Calculated properties

Crystal  Symmetry  Theory  Calculated band gap [eV]
ZnPbF6  #148  HSE06  4.1
AmO2H2Cl  #11  r2SCAN  0.7
UPa2K2Te6  #12  r²SCAN+rVV10  0.0
OsGdNa2O6  #12  HSE06  0.6
Al4As2O9  #55  HSE06  5.2
Ti2CCl2  R-3m  r²SCAN+rVV10  0.0
RbInPu2Br8  P2/m  HSE06  2.6
C8H8CdN6S2  #14  HSE06  5.4
RhAgS2  #11  HSE06  1.6
NpNiLa2S5  #36  HSE06  0.0
Rb2Au2PaTe4  C2/m  HSE06  1.3
Ga4SiO8  C2/m  GW (G0W0 from r²SCAN)  5.5
Hf3Ru3Ge2Si  P-62m  r2SCAN  0.0
RuPdAg2F8  #2  HSE06  2.2
Ru4Hf3Sc  #47  r2SCAN  0.0
SnHF5  #15  HSE06  6.5